crystal; functional; shortest bond from adsorbate C to surface Ni [Å]; shortest bond from adsorbate C to surface Al [Å]; shortest bond from adsorbate H to surface Ni [Å]; C-H bond length within the adsorbate [Å]; longest C-C bond length within the adsorbate [Å]
CH3CH2CH2CH on Al/Ni-terminated NiAl(110); rev-vdW-DF2; 2.01; 2.02; 1.78; 1.15; 1.54